Simulation summary

- TiCuB [Cmcm], (0 0 1) face, 7.5 Å film: DFT (PBEsol) E_vac − E_F 4.08 eV
- Zr4SnSe10, Sc substituting for Zr (site 1 of 2) in a sheet, 6.25% Sc: r2SCAN meta-GGA (remark: doubtful) E_vac − E_F 6.20 eV
- Fe2Co3, (0001) film, about 8 Å thick ({111} on the underlying cubic axes), with Ni for the outermost Co: HSE06 hybrid DFT (remark: doubtful: the result may owe much to the strain of another method's geometry) E_vac − E_F 4.08 eV
- BaIn3Bi2 [C2/m], (1 1 0) face, 10.6 Å film: HSE06 hybrid DFT E_vac − E_F 3.47 eV
- Rh2InP [Pmmn], (1 0 0) face, 5.3 Å film: HSE06 hybrid DFT E_vac − E_F 4.75 eV
- Ba2Pt3, (110) surface slab, about 7 Å thick, with Ag for the outermost Pt: HSE06 hybrid DFT E_vac − E_F 2.77 eV
- Y5PdCu4 [P4/mmm], (1 1 0) face, 7.3 Å film: r2SCAN meta-GGA E_vac − E_F 3.22 eV
- Hf2NiCu3Al2 [P3m1], (11-20) face, 6.2 Å film: r2SCAN meta-GGA E_vac − E_F 4.65 eV